- 1T-NbSe2 in P-3m1, Zr substituting for Nb, 25% Zr: r²SCAN density of electronic states g(E) within roughly 0.4 eV on either side of the Fermi level 0.528 states/eV per atom
- Y3IrRhPtZn3 in P3: GGA-PBEsol density of electronic states g(E) within roughly 0.4 eV on either side of the Fermi level 0.548 states/eV per atom